crystal & symmetry & system & method & remark & surface energy σ [J/m2] \\
\hline
(11-20)-oriented ilmenite nickel titanate surface & R-3 & 5.0 Å film & HISS & not the ground state; doubtful: it includes the strain energy of another functional's geometry & 1.5 \\
(100)-oriented AlBCu2S4 surface & I-4 & 10.1 Å film & LDA & doubtful: it includes the strain energy of another functional's geometry & 1.3 \\
(110)-oriented BiCaPd surface & F-43m & 11.8 Å film & WC & doubtful: it includes the strain energy of another functional's geometry & 0.8 \\
(110)-oriented As2In3Sb surface & Cmc21 & 13.0 Å film & r²SCAN & - & 0.4 \\
Pd7Ag2 & P-31m & (10-10) surface, 8.3 Å film & r²SCAN & - & 1.6 \\
SrPdSi3 & I4mm & (100) surface, 10.7 Å film & HSEsol & doubtful: it includes the strain energy of another functional's geometry & 1.0 \\
(0001)-oriented Mg2Pd2Sc surface & P-3m1 & 11.0 Å film & HSE & doubtful: it includes the strain energy of another functional's geometry & 0.8 \\
(110)-oriented InPt2Sc surface & P4/mmm & 21.9 Å film & r²SCAN & - & 0.9 \\
(101)-oriented AuPdPt4 surface & P4/mmm & 10.8 Å film & EAM (force field) & - & 2.1 \\
(110)-oriented V3W5 surface & P4/mmm & 10.9 Å film & GGA-PBEsol & - & 3.4 \\
(110)-oriented Ag3La4Pd surface & P4/mmm & 13.2 Å film & AM05 & doubtful: it includes the strain energy of another functional's geometry & 0.9 \\
Rb5AgAs2 & R-3m & (11-20) surface, 8.9 Å film & PET-OMat-S (machine-learned potential) & - & 0.2 \\
IrCo6Ni5 & Immm & (001) surface, 15.7 Å film & LDA & doubtful: it includes the strain energy of another functional's geometry & 3.4 \\
(010)-oriented AsBa2GeN surface & P21/m & 6.3 Å film & r2SCAN+SOC & doubtful: it includes the strain energy of another functional's geometry & 0.5 \\
Sc3Ir2Zn & P4/mmm & (101) surface, 6.1 Å film & r2SCAN+D3(BJ)-ATM & - & 2.3 \\
YB & Cmcm & (100) surface, 5.3 Å film & r2SCAN+D3(BJ) & - & 1.9 \\
(010)-oriented Al3As2InP2 surface & Cm & 6.0 Å film & r2SCAN+D3(BJ) & - & 1.0 \\
(010)-oriented Mg2O3Zn surface & Cmmm & 19.1 Å film & WC & doubtful: it includes the strain energy of another functional's geometry & 1.0 \\
(010)-oriented wolframite-type scandium niobate surface & P2/c & 5.7 Å film & LDA & doubtful: it includes the strain energy of another functional's geometry & 1.1 \\
(11-20)-oriented Cu2Ni2Ru surface & R-3m & 6.4 Å film & PET-OMat-S (machine-learned potential) & - & 2.1 \\
lithium oxide (Li2O) & P42/mnm & (001) face, 18.4 Å film & PET-OMAD-S (machine-learned potential) & - & 1.2 \\
(100)-oriented IrNiO6Sr2 surface & I4/m & 8.2 Å film & r²SCAN & - & 1.5 \\
WGeAs & C2/m & (010) surface, 9.8 Å film & optB88-vdW & doubtful: it includes the strain energy of another functional's geometry & 1.7 \\
(11-20)-oriented Hg2Se3Zn surface & P3m1 & 10.5 Å film & PET-MAD-S 1.6 (machine-learned potential) & - & 0.2 \\